1. bare GaAs(110), reaction N2H4 → NHNH2* + H* (dissociative adsorption), 1.35 nm² cell: rev-vdW-DF2//r2SCAN+rVV10 (remark: r2SCAN+rVV10 missed its lab check on barriers) E_a from the adsorbed state 1.77 eV, energy of the transition state above the separated reactants 0.54 eV, backward reaction barrier 0.88 eV
2. amorphous phase of HfSiO4, reaction Si-O + HCl → Si-Cl + H-O of one molecule with one Si-O bond, reaction at the bond whose TS lies lowest of those examined: PBE0-D3(BJ) on r2SCAN+rVV10 geometries (remark: barely checked against measurements; a learned potential made the glass; probably about 0.2 eV too low, to judge by coupled cluster on molecules; the search is unsure in glasses with a metal; the molecule may have easier ways to react; the attacked bond doesn't fully break; includes the molecule's move from another atom, where it may react more easily) activation barrier ΔE‡ referenced to the molecule's most stable precursor state at the bond 0.90 eV
3. hydroxylated monoclinic ZrO2(001), with 7.5 bridging OH per nm², reaction O-Zr(NMe2)3* + H2O → O-Zr(NMe2)2(OH)* + HNMe2 (co-reactant's ligand exchange; following O-H* + Zr(NMe2)4 → O-Zr(NMe2)3* + HNMe2; the grafted Zr is bonded to two O and one OH of the surface), calculated in a cell of 1.07 square nanometers: r2SCAN+rVV10 (remark: this method missed its lab check on barriers; a higher saddle may lie on the way; a lower path may exist; the barrier may be largely the molecule's release from another site) activation energy E_a measured from the adsorbed state 0.66 eV, ΔE_TS (vs. separated reactants) -0.33 eV, E_a,rev (from adsorbed products) 1.14 eV
4. β-PbF2(111) slab, ligand transfer F* + AlCl(CH3)2 → Cl* + AlF(CH3)2, which hands Cl to a top Pb atom (originally bonded to 7 F), simulation cell with a 1.35 nm² cross-section parallel to the surface: rev-vdW-DF2//r2SCAN+rVV10 (remark: r2SCAN+rVV10 missed its lab check on barriers; may include a rearrangement of the surface; no saddle was found; the barrier may be largely the molecule's release from another site) E_a from the adsorbed state 1.40 eV